amorphous TiO2 with 4.1 OH/nm², bis(ethylcyclopentadienyl)ruthenium adsorbed on a full inhibitor layer of butylphosphonic acid (bound by BuPO3H2 + OH* → PC4H10O3* + H2O; 3.4 per nm²), 1.46 nm² cell by r²SCAN+rVV10 (remark: one patch of a glass that a learned potential made) -> shortest H···H distance between the molecule and an inhibitor 2.11 Å, precursor Ru height above the top non-hydrogen atom of the undisturbed layer -0.1 Å, net Bader charge of the adsorbed molecule 0.02 e
Pt monomer on Ag(111) by r²SCAN+rVV10 -> minimum adatom–Ag distance in the ground-state adsorption geometry 2.60 Å, Δz from the clean surface's topmost atom, at the most stable binding site 1.89 Å, Bader charge at the preferred adsorption site -0.43 e, abs(ms) of the adatom from Hirshfeld partitioning, lowest-energy adsorption site 0.00 μ_B
wet-chemical oxidation of the silicon–tin bond in SiF3–SnH3 (SiGeSn cluster model) by aqueous peracetic acid, 3 further explicit waters, etchant at 1 mol/L, multistep oxidation by ωB97M-V/SMD//B3LYP-D4 (remark: this method missed its lab check) -> activation free energy at 25 °C (largest rise from the reactants or any earlier minimum) 41.0 kJ/mol, log10 of the reaction rate per bond in 1/s from the Eyring equation at 25 °C with 1 M etchant 5.6, dilute-limit log k at 25 °C (k = second-order Eyring rate constant per bond in M⁻¹ s⁻¹) 5.6
wurtzite GaN [P63mc], Mn on Ga's site next to a vacancy of Ga, net spin 5 μB at charge 0 and 4 μB at charge -1 by DD-r²SCAN (remark: the spin is unsure; such values missed their lab check) -> Franck–Condon energy EFC in final charge state 0, from the ground-state geometry of initial charge state -1 0.57 eV, mean number of phonons emitted (Huang–Rhys factor) on relaxing in charge state 0 from the charge -1 geometry 13, 1D effective phonon energy ħΩ, charge 0, 0/-1 CCD 36 meV, Franck–Condon energy EFC in final charge state -1, from the ground-state geometry of initial charge state 0 0.64 eV, mean number of phonons emitted (Huang–Rhys factor) on relaxing in charge state -1 from the charge 0 geometry 15, 1D effective phonon energy ħΩ, charge -1, 0/-1 CCD 38 meV
clean Co(0001) surface, surface Co atom (bonded to H and 9 Co; level with the adsorbate-free surface's top heavy atom; one of 2 alike) beside reacted trisilylamine (split into H8NSi3 (on Co) and H (on Co)), coverage 1.19 per nm² by r²SCAN ΔSCF on r²SCAN+rVV10 geometries (remark: its lab check passed, but had no case like this; other products may be lower; about the mean of a spin-split line) -> EB(Co 2p3/2) − EB(substrate Co 2p3/2) -0.07 eV, initial-state term of ΔEB(Co 2p3/2) relative to the substrate line -0.05 eV, final-state contribution to the Co 2p3/2 core-level shift relative to the substrate peak -0.02 eV
SnCl4-adsorbed hydroxylated m-ZrO2 (-111) surface, 4.5 bridging OH groups/nm², coverage 0.75 per nm², intact by rev-vdW-DF2//r²SCAN+rVV10 (remark: not checked against measurements; a bond of the surface opens) -> adsorption energy (negative if bound) -2.22 eV
Al_i in amorphous W4N, relaxed from the largest voids, mean over sites by PBEsol on r²SCAN geometries (remark: the same calculation in r2SCAN missed its lab check; a learned potential made the glass; other atoms move most in some hops; single hops understate the barrier to diffusion) -> Em of the easiest single hop 1.28 eV, E_sol at the TS of the minimum-barrier hop (vs. bulk Al) 1.83 eV
bixbyite Y2O3, F dopant on an O site (FO), charge +1, atom: O with 4 Y at 2.18 to 2.35 Å, 4.6 Å from the defect by r2SCAN meta-GGA -> net Bader charge on O in the ground state -1.45 e, Δq_Bader(O) relative to the pristine bulk 0.02 e